## MoMn$_{3}$O$_{6}$ in R3
HSE06 results
formation energy: -1.94 eV/atom